Computed values

- the gas-phase reaction Te(tBu)2 + HF → Te(tBu)F + isobutane: PBE0-D3(BJ) (remark: not checked against measurements; the barrier from the reactants' complex may be much higher) Δ‡H (one step, 298 K, from separated reactants) 189.4 kJ/mol, ΔS‡ (298 K, 1 bar), one step, relative to separated reactants -129 J/(mol K)
- substitutional ruthenium on an tantalum site in a-Ru50Ta50, mean over sites: PBEsol on r²SCAN geometries (remark: the same calculation in r2SCAN missed its lab check; a learned potential made the glass; only 1 site gave a value; sites were chosen for an easy hop of the host's atom) excess activation energy of vacancy-mediated hopping over Ta's own (hop barrier difference less vacancy binding) 0.37 eV
- amorphous mixed oxide of indium, gallium and zinc in the atomic proportions 2:3:1, O atom (bonded to 2 Ga and 1 Zn; 3.03 Å from the defect) at an O vacancy holding one H (charge +1; as H on metal; the missing O was bonded to 1 In and 2 Ga; nearest metals Ga at 2.0 Å, In at 2.0 Å, Ga at 2.4 Å, Ga at 3.5 Å and Zn at 3.5 Å): LAK on r²SCAN geometries (remark: such values missed their lab check; a learned potential made the glass) ¹⁷O QCC (C_Q) 4.97 MHz
- ZnSe, interstitial chromium atom: DD-RSH-CAM (remark: a lower state may be missing; this method missed its lab check on levels) no-phonon line energy for electron trapping by the defect in charge state +2 1.72 eV, Franck-Condon shift dFC for capture of an electron by a center of charge +2 0.41 eV, luminescence peak if a centre of charge +2 captures an electron radiatively 1.31 eV, photoluminescence linewidth at 300 K for recombination of a conduction-band electron with the defect in charge state +2 0.35 eV
- monoclinic HfO2 in P21/c, Si on Hf's site next to Si on Hf's site, charge -2, C1 symmetry: PBEsol at r²SCAN's lattice mean bond length d_Si–O over 4 bonds of the defect Si that forms the shortest single Si–O contact 1.691 Å, average distance to 3 neighbouring O atoms from the defect Si whose closest O is further away 1.796 Å
- the third transition state in the aqueous cleavage of the Ge-H bond of Ge(SiH3)F2-H (a cluster model of SiGe) by HF2⁻, 3 further explicit waters, etchant at 1 mol/L, associative path; at this point: Ge-H breaks and H transfer: ωB97M-V/SMD//B3LYP-D4 Ge-H WBO (bond to leaving group) 0.36, partial charge on the central Ge from IAO population analysis 1.36 e, leaving-hydrogen IAO charge -0.23 e
- amorphous mixed oxide of indium, gallium and zinc in the atomic proportions 10:1:1, O atom (bonded to 2 In and 1 Ga at 1.92 to 2.13 Å), defect-free, quenched sample 2: LAK on r²SCAN geometries (remark: such values missed their lab check; a learned potential made the glass) ¹⁷O QCC (C_Q) 4.54 MHz
- gas-phase reaction SiF2I2 → SiF2 + I2: r²SCAN+rVV10//PBE0-D3(BJ) (remark: the same calculation in ωB97M-V missed its lab check on main-group barriers) Eyring activation enthalpy at 298 K (single step) 312.6 kJ/mol